DFT results

Compound & Symmetry & Case & lab value & Functional & Remark & Effective mass of electrons [m_0] \\
\hline
SiO2 & Pna21 & +1.5% biaxial strain in the (001) plane & SiO2 (amorphous): electron mass 0.5 m_e (film, tunnelling effective mass, thermally grown thin oxide, Fowler-Nordheim tunnelling) & SCAN & - & 0.55 \\
magnesium zinc oxide MgZn$_5$O$_6$ & No. 164 & uniaxially strained by -2% along [11-20] & - & WC & - & 0.22 \\
GeTe & - & atomically thin sheet & - & RPBE & - & 0.10 \\
ordered Mg$_{0.75}$Zn$_{0.25}$Se & No. 8 & - & - & DFT (LDA) & - & 0.15 \\
mercury gallium vanadium oxide Hg$_4$GaVO$_8$ & No. 22 & +5.4% [001]/[010] shear strain & - & vdW-DF-C09 & doubtful: the differences between the cells may be largely numerical noise or rounding & 0.40 \\
lanthanum scandium aluminum oxide LaScAl$_2$O$_6$ & No. 121 & - & - & r2SCAN+rVV10 & - & 1.31 \\
HgZnSiSe$_2$S$_2$ & No. 81 & +3% (110) biaxial strain & - & mBJ & - & 0.30 \\
cubic perovskite PbSnO3 & Pm-3m & - & - & DFT-PBEsol & - & 0.25 \\
cesium sodium lanthanum chloride Cs$_2$NaLaCl$_6$ & No. 123 & under 2 GPa & - & DFT-PBEsol & - & 1.51 \\
Hf$_2$SiN$_4$ & No. 122 & +1.2% (001) biaxial strain & - & DFT-PBE & - & 0.59 \\
2H-WS2 & P63/mmc & - & - & DFT-PBE & - & 0.54 \\
InBN$_2$ & No. 160 & under 2.5 GPa & - & AM05 & - & 0.18 \\
magnesium tin zinc oxide MgSnZn$_2$O$_4$ & No. 8 & - & - & DFT-PBEsol & - & 0.67 \\
ordered In$_{0.25}$Ga$_{0.25}$Al$_{0.5}$N & No. 6 & - & - & GLLB-SC & - & 0.24 \\
orthorhombic ZnSiN$_2$ & No. 33 & - & - & DFT-PBE & - & 0.33 \\
strontium chromium nitride Sr$_2$CrN$_3$ & No. 2 & - & - & DFT-r2SCAN & - & 1.42 \\
BaTiCO & P3m1 & - & - & DFT (LDA) & doubtful & 1.39 \\
GeSi$_2$O$_6$ & No. 5 & uniaxially strained by -0.75% along [001] & - & DFT-PBE & - & 0.54 \\
ScH$_2$F & No. 123 & - & - & revTPSS & - & 1.01 \\
2H-WSSe & No. 186 & +2% (0001) biaxial strain & - & PBE+D3(BJ) & - & 0.54 \\
Sc2AlGaO6 & Cm & on the lattice of In2AlGaO6 & - & DFT-PBEsol & - & 0.48 \\
Sc$_2$BiO$_4$I & No. 123 & - & - & DFT-PBEsol & - & 0.86 \\
Rb2Ge2Cl3Br3 & P-4m2 & - & - & DFT-PBEsol & - & 0.08 \\
Pb2ScTaO6 & P4/mmm & - & - & DFT-r2SCAN & doubtful & 0.47 \\
27R-SiC & - & uniaxially strained by +1% along [1-100] & unstrained SiC (α, wurtzite, P63mc): electron mass 0.6 m_e & DFT (LDA) & - & 0.38 \\
Cd5SeTe4 & R3m & - & - & DFT-PBEsol & - & 0.05 \\
lanthanum lutetium aluminum oxide LaLuAl$_2$O$_6$ & No. 44 & -1.5% (100) biaxial strain & - & DFT-PBEsol & - & 0.80 \\
Sc$_3$YB$_2$N$_6$ & No. 8 & - & - & DFT (LDA) & - & 1.25 \\
CuBiNCl & No. 160 & - & - & rev-vdW-DF2 & doubtful & 0.30 \\
double perovskite Cs$_2$NaScCl$_6$ & - & - & - & optB88-vdW & doubtful & 3.86 \\
lead titanium tin oxide Pb$_3$Ti$_2$SnO$_9$ & No. 8 & +4.5% [001]/[010] shear strain & - & optB86b-vdW & doubtful & 1.22 \\
ordered Na$_{0.4}$Li$_{0.6}$F & No. 139 & - & - & LDA (VWN) & - & 0.80 \\